Simulation summary

r2SCAN+rVV10 predicts that CsCoPuSe$_3$ (Cmcm) has an average QTAIM atomic volume of Cs of 37.5 Å³, an average QTAIM atomic volume of Co of 14.3 Å³, an average QTAIM atomic volume of Pu of 20.4 Å³ and an average QTAIM atomic volume of Se of 35.3 Å³. r²SCAN predicts that CaMnNiGe$_2$ (I$\bar{4}$m2) has an average QTAIM atomic volume of Ca of 13.3 Å³, an average QTAIM atomic volume of Mn of 13.5 Å³, an average QTAIM atomic volume of Ni of 15.6 Å³ and an average QTAIM atomic volume of Ge of 21.9 Å³. r²SCAN gives Sr$_2$CeTcO$_6$ (P2$_1$/c) an average QTAIM atomic volume of Sr of 16.6 Å³, an average QTAIM atomic volume of Ce of 15.3 Å³, an average QTAIM atomic volume of Tc of 10.6 Å³ and an average QTAIM atomic volume of O of 13.8 Å³. r²SCAN gives YRhSn (P-62m) an average QTAIM atomic volume of Y of 15.2 Å³, an average QTAIM atomic volume of Rh of 24.0 Å³ and an average QTAIM atomic volume of Sn of 23.6 Å³. r²SCAN predicts that Zr$_3$MnRh$_2$ (P4/mmm) has an average QTAIM atomic volume of Zr of 14.8 Å³, an average QTAIM atomic volume of Mn of 19.5 Å³ and an average QTAIM atomic volume of Rh of 22.0 Å³. r²SCAN predicts that BaGa$_3$Sn (I4mm) has an average QTAIM atomic volume of Ba of 27.4 Å³, an average QTAIM atomic volume of Ga of 22.3 Å³ and an average QTAIM atomic volume of Sn of 30.4 Å³. r²SCAN gives Nb$_4$InB$_2$P (P$\bar{6}$m2) an average QTAIM atomic volume of Nb of 13.9 Å³, an average QTAIM atomic volume of In of 24.3 Å³, an average QTAIM atomic volume of B of 12.6 Å³ and an average QTAIM atomic volume of P of 18.1 Å³. r²SCAN gives Rb$_2$AgPdF$_6$ (Fm$\bar{3}$m) an average QTAIM atomic volume of Rb of 24.6 Å³, an average QTAIM atomic volume of Ag of 15.9 Å³, an average QTAIM atomic volume of Pd of 12.7 Å³ and an average QTAIM atomic volume of F of 14.2 Å³. r²SCAN gives Sr2CuZn4Ge3 (P-4m2) an average QTAIM atomic volume of Sr of 18.6 Å³, an average QTAIM atomic volume of Cu of 17.9 Å³, an average QTAIM atomic volume of Zn of 16.8 Å³ and an average QTAIM atomic volume of Ge of 24.3 Å³. r2SCAN+rVV10 gives ordered BaAs$_{0.5}$P$_{0.5}$ (Cm) an average QTAIM atomic volume of Ba of 28.6 Å³, an average QTAIM atomic volume of As of 35.4 Å³ and an average QTAIM atomic volume of P of 34.5 Å³. r²SCAN gives K$_3$(B$_{12}$H$_{12}$)I (R$\bar{3}$m) an average QTAIM atomic volume of K of 22.7 Å³, an average QTAIM atomic volume of B of 6.8 Å³, an average QTAIM atomic volume of H of 11.1 Å³ and an average QTAIM atomic volume of I of 51.6 Å³. r²SCAN predicts that LaCo6Ga6 (Immm) has an average QTAIM atomic volume of La of 19.4 Å³, an average QTAIM atomic volume of Co of 13.0 Å³ and an average QTAIM atomic volume of Ga of 15.0 Å³. r2SCAN+rVV10 predicts that C$_{14}$H$_{12}$O$_2$S$_2$ (P$\bar{1}$) has an average QTAIM atomic volume of C of 10.6 Å³, an average QTAIM atomic volume of H of 6.2 Å³, an average QTAIM atomic volume of O of 17.9 Å³ and an average QTAIM atomic volume of S of 16.4 Å³. r2SCAN+rVV10 gives HgBe2In2Cl6 (P-1) an average QTAIM atomic volume of Hg of 35.5 Å³, an average QTAIM atomic volume of Be of 1.8 Å³, an average QTAIM atomic volume of In of 28.0 Å³ and an average QTAIM atomic volume of Cl of 29.7 Å³. r²SCAN gives W$_5$Al (Cmmm) an average QTAIM atomic volume of W of 17.3 Å³ and an average QTAIM atomic volume of Al of 7.6 Å³. r²SCAN predicts that LaMoO4Cl (P21/c) has an average QTAIM atomic volume of La of 18.4 Å³, an average QTAIM atomic volume of Mo of 9.9 Å³, an average QTAIM atomic volume of O of 14.2 Å³ and an average QTAIM atomic volume of Cl of 27.6 Å³. r²SCAN predicts that Sr$_2$Pt$_2$Sn (Immm) has an average QTAIM atomic volume of Sr of 19.2 Å³, an average QTAIM atomic volume of Pt of 28.9 Å³ and an average QTAIM atomic volume of Sn of 29.2 Å³. r²SCAN predicts that Hf$_4$ZnN$_2$ (Cmcm) has an average QTAIM atomic volume of Hf of 14.5 Å³, an average QTAIM atomic volume of Zn of 21.4 Å³ and an average QTAIM atomic volume of N of 12.4 Å³. r²SCAN predicts that Rb2Hf6O13 (C2/m) has an average QTAIM atomic volume of Rb of 25.7 Å³, an average QTAIM atomic volume of Hf of 10.5 Å³ and an average QTAIM atomic volume of O of 15.8 Å³. r²SCAN predicts that Bi$_2$Ge$_3$S$_6$ (C2/m) has an average QTAIM atomic volume of Bi of 22.4 Å³, an average QTAIM atomic volume of Ge of 20.1 Å³ and an average QTAIM atomic volume of S of 26.9 Å³. r2SCAN+rVV10 predicts that Ba$_3$ZnO (Pm$\bar{3}$m) has an average QTAIM atomic volume of Ba of 31.4 Å³, an average QTAIM atomic volume of Zn of 49.5 Å³ and an average QTAIM atomic volume of O of 16.1 Å³. r²SCAN predicts that Pd2AsTe (P21/c) has an average QTAIM atomic volume of Pd of 17.5 Å³, an average QTAIM atomic volume of As of 17.8 Å³ and an average QTAIM atomic volume of Te of 26.1 Å³. r²SCAN gives Zr$_5$Ge$_3$O (P6$_3$/mcm) an average QTAIM atomic volume of Zr of 14.8 Å³, an average QTAIM atomic volume of Ge of 23.4 Å³ and an average QTAIM atomic volume of O of 11.4 Å³. r2SCAN+U+rVV10 gives vacancy-ordered double perovskite Rb$_2$MoBr$_6$ an average QTAIM atomic volume of Rb of 28.3 Å³, an average QTAIM atomic volume of Mo of 13.6 Å³ and an average QTAIM atomic volume of Br of 35.9 Å³.